Computed values

C in Fd-3m, shear plane (111), shear direction [11-2], remaining stresses zero by DFT (PBEsol) => shear stress based on instantaneous area at a shear strain γ of 34.1% 89.8 GPa
NiSi in Pnma, MnP prototype, b < a < c setting, pure shear stress on (001) along [010], other strains free to relax by DFT (PBEsol) (remark: not well converged with the k-mesh, so an early peak may not be real) => shear stress based on instantaneous area at a shear strain γ of 12.2% 7.47 GPa, shear stress based on instantaneous area at a shear strain γ of 14% 7.35 GPa
TaN in Fm-3m, in shear on (110) along [1-10], other stresses relaxed by DFT (r2SCAN) (remark: in r2SCAN the structure is unstable, or nearly so, even before it's strained) => shear stress based on instantaneous area at a shear strain γ of 1.4% 4.34 GPa, shear stress based on instantaneous area at a shear strain γ of 3.5% 10.3 GPa, shear stress based on instantaneous area at a shear strain γ of 7% 17.5 GPa, shear stress based on instantaneous area at a shear strain γ of 10.5% 21.6 GPa, shear stress based on instantaneous area at a shear strain γ of 12.2% 22.9 GPa, shear stress based on instantaneous area at a shear strain γ of 13% 23.0 GPa
Ta in Im-3m, shear plane (110), shear direction [001], remaining stresses zero by DFT (r2SCAN) => shear stress based on instantaneous area at a shear strain γ of 1.4% 1.02 GPa, shear stress based on instantaneous area at a shear strain γ of 3.5% 2.58 GPa, shear stress based on instantaneous area at a shear strain γ of 7% 4.68 GPa, shear stress based on instantaneous area at a shear strain γ of 10.5% 6.01 GPa, shear stress based on instantaneous area at a shear strain γ of 14% 8.14 GPa
WSi2 in I4/mmm, C11b structure, under a constant hydrostatic pressure of 4 GPa, in shear on (110) along [1-11], other stresses relaxed, stress and strain counted from the hydrostatic state by DFT (PBEsol) => shear stress based on instantaneous area at a shear strain γ of 21% 29.4 GPa, shear stress based on instantaneous area at a shear strain γ of 24.5% 30.1 GPa, shear stress based on instantaneous area at a shear strain γ of 28% 29.2 GPa
CaF2 in Fm-3m, fluorite structure, (111)[11-2] shear, other stress components relaxed by DFT (r2SCAN) => shear stress based on instantaneous area at a shear strain γ of 1.4% 0.69 GPa, shear stress based on instantaneous area at a shear strain γ of 3.5% 1.73 GPa, shear stress based on instantaneous area at a shear strain γ of 7% 3.46 GPa, shear stress based on instantaneous area at a shear strain γ of 10.5% 5.18 GPa, shear stress based on instantaneous area at a shear strain γ of 14% 6.80 GPa
Ru in P63/mmc, shear plane (0001), shear direction [1-100], remaining stresses zero by DFT (r2SCAN) => shear stress based on instantaneous area at a shear strain γ of 17.5% 10.1 GPa
AlN in P63mc, wurtzite-type, sheared along [-12-10] on (10-10) with the remaining stresses relaxed to zero by DFT (r2SCAN) => shear stress based on instantaneous area at a shear strain γ of 1.4% 1.91 GPa, shear stress based on instantaneous area at a shear strain γ of 3.5% 4.72 GPa, shear stress based on instantaneous area at a shear strain γ of 7% 9.18 GPa, shear stress based on instantaneous area at a shear strain γ of 10.5% 13.0 GPa, shear stress based on instantaneous area at a shear strain γ of 14% 16.2 GPa, shear stress based on instantaneous area at a shear strain γ of 17.5% 18.5 GPa
GaAs in F-43m, ordered alloy with Sb on 1 of 4 As sites, neutral Ga4As3Sb cell of symmetry P-43m, in shear on (111) along [11-2], other stresses relaxed by DFT (PBEsol) => shear stress based on instantaneous area at a shear strain γ of 21% 4.17 GPa, shear stress based on instantaneous area at a shear strain γ of 24.5% 4.31 GPa, shear stress based on instantaneous area at a shear strain γ of 28% 4.23 GPa, shear stress based on instantaneous area at a shear strain γ of 31.5% 4.07 GPa
Ni in Fm-3m, shear plane (001), shear direction [100], remaining stresses zero by DFT (r2SCAN) => shear stress based on instantaneous area at a shear strain γ of 1.4% 2.08 GPa, shear stress based on instantaneous area at a shear strain γ of 3.5% 5.05 GPa, shear stress based on instantaneous area at a shear strain γ of 7% 9.12 GPa, shear stress based on instantaneous area at a shear strain γ of 10.5% 11.5 GPa, shear stress based on instantaneous area at a shear strain γ of 12.2% 11.9 GPa, shear stress based on instantaneous area at a shear strain γ of 14% 11.8 GPa
AlNi in Pm-3m, shear plane (112), shear direction [-1-11], remaining stresses zero by RPBE => shear stress based on instantaneous area at a shear strain γ of 1.4% 0.59 GPa, shear stress based on instantaneous area at a shear strain γ of 3.5% 1.34 GPa, shear stress based on instantaneous area at a shear strain γ of 7% 2.37 GPa, shear stress based on instantaneous area at a shear strain γ of 10.5% 3.23 GPa, shear stress based on instantaneous area at a shear strain γ of 14% 3.97 GPa, shear stress based on instantaneous area at a shear strain γ of 17.5% 4.58 GPa
Ge in Fd-3m, periodically ordered alloy containing 1 Si_Ge per 2 Ge lattice sites, charge-neutral GeSi cell with F-43m symmetry, sheared on the (111) plane in the [11-2] direction, remaining stresses relaxed to zero by DFT (r2SCAN) => shear stress based on instantaneous area at a shear strain γ of 1.4% 0.76 GPa, shear stress based on instantaneous area at a shear strain γ of 3.5% 1.84 GPa, shear stress based on instantaneous area at a shear strain γ of 7% 3.49 GPa, shear stress based on instantaneous area at a shear strain γ of 10.5% 4.88 GPa, shear stress based on instantaneous area at a shear strain γ of 14% 5.95 GPa, shear stress based on instantaneous area at a shear strain γ of 17.5% 6.75 GPa
Pd in Fm-3m, shear plane (111), shear direction [1-10], remaining stresses zero by DFT (PBEsol) => shear stress based on instantaneous area at a shear strain γ of 17.5% 2.82 GPa, shear stress based on instantaneous area at a shear strain γ of 18.4% 2.75 GPa, shear stress based on instantaneous area at a shear strain γ of 19.2% 2.62 GPa, shear stress based on instantaneous area at a shear strain γ of 21% 2.30 GPa
W in Im-3m, in shear on (110) along [1-10], other stresses relaxed by DFT (PBEsol) => shear stress based on instantaneous area at a shear strain γ of 17.5% 19.4 GPa, shear stress based on instantaneous area at a shear strain γ of 19.2% 18.9 GPa, shear stress based on instantaneous area at a shear strain γ of 21% 17.8 GPa
Rh in Fm-3m, shear plane (110), shear direction [001], remaining stresses zero by DFT (r2SCAN) (remark: run without spin, though a magnetic state lies lower at the highest stress; past the first instability in r2SCAN) => shear stress based on instantaneous area at a shear strain γ of 14% 24.1 GPa, shear stress based on instantaneous area at a shear strain γ of 17.5% 27.8 GPa, shear stress based on instantaneous area at a shear strain γ of 21% 30.5 GPa, shear stress based on instantaneous area at a shear strain γ of 24.5% 32.3 GPa, shear stress based on instantaneous area at a shear strain γ of 28% 32.9 GPa, shear stress based on instantaneous area at a shear strain γ of 29.8% 32.8 GPa
AlRh in Pm-3m, shear plane (112), shear direction [-1-11], remaining stresses zero by RPBE => shear stress based on instantaneous area at a shear strain γ of 21% 9.52 GPa, shear stress based on instantaneous area at a shear strain γ of 24.5% 10.6 GPa, shear stress based on instantaneous area at a shear strain γ of 28% 11.5 GPa, shear stress based on instantaneous area at a shear strain γ of 31.5% 11.9 GPa, shear stress based on instantaneous area at a shear strain γ of 35% 11.9 GPa, shear stress based on instantaneous area at a shear strain γ of 38.5% 11.8 GPa